Formula; Symmetry; System; Functional; Electronic DOS in a window of about ±0.4 eV centered on the Fermi energy [states/eV per atom]
Nb2Te; No. 129; neutral V_{Nb} (13-fold site), cell size N_atoms = 24; LDA; 0.660
Ca2InBi5; No. 139; neutral In_{i}, cell size N_atoms = 32; LDA; 0.479